DFT results

double perovskite O$_6$Sr$_2$TaY was studied in Boltzmann equation in r2SCAN, where its share of the lattice thermal conductivity that is tunnelling between modes at 300 K by the Boltzmann equation in r2SCAN equals 15.86 %, its ratio of the best direction's lattice thermal conductivity to the worst's at 300 K by the Boltzmann equation in r2SCAN equals 1.11, its lattice thermal conductivity in its worst direction at 300 K by the Boltzmann equation in r2SCAN equals 3.01 W/(m K), its mean width of the phonons, as a share of their frequency, at 300 K by the Boltzmann equation in r2SCAN equals 3.10 % and its mean lattice thermal conductivity in r2SCAN at 300 K equals 3.12 W/(m K). Within r2SCAN+D4, the (011) surface of Ge2Te3 in P1 is found to have a surface energy of 0.20 J/m².